Calculated properties

When Tl2O (space group R-3m) (+1.5% uniaxial strain along [11-20], other dimensions held) is calculated with PET-MAD-S 1.6+D3(BJ) (machine-learned potential), the energy relative to the unstrained cell is 0.982 meV/atom and the uniaxial stress, positive in tension is 0.865 GPa.

When Cu2SrSe4 (space group I4_1/a) (+2.4% biaxial strain parallel to (001)) is calculated with DFT (PBEsol), the energy relative to the unstrained cell is 2.557 meV/atom and the mean in-plane stress, positive in tension is 0.894 GPa.

When PtCu3Al6 (space group P3m1) (-1.2% biaxial strain in the (0001) plane) is calculated with EAM (force field), the energy relative to the unstrained cell is 2.083 meV/atom and the mean in-plane stress, positive in tension is -1.768 GPa.

When PbSiP2 (space group P3m1) (-1.5% biaxial strain in the (0001) plane) is calculated with optB88-vdW, the energy relative to the unstrained cell is 4.826 meV/atom and the mean in-plane stress, positive in tension is -1.896 GPa.